Simulation summary

## B2 IrAl in Pm-3m, Ga substituting for Al, 1 in 16
GGA-PBEsol results
lattice parameter a: 2.993 Å
doped-site bond distance d_avg, averaged over the 8 nearest neighbours: 2.598 Å
ΔV/V (per-atom volumes): 0.193 %